DFT results

crystal; case; method; shortest adsorbate–surface C–Ti distance (C of the adsorbate, Ti of the surface) [angstrom]; shortest adsorbate–surface O–Ti distance (O of the adsorbate, Ti of the surface) [angstrom]; maximum C-O bond elongation upon adsorption [%]; q_Bader of the adsorbed molecule [e]
clean TiN(100) surface; dicarbonyl(cyclopentadienyl)(ethyl)ruthenium adsorbed, 1.16 nm² cell; r2SCAN+rVV10; 2.24; 2.13; 7; -1.21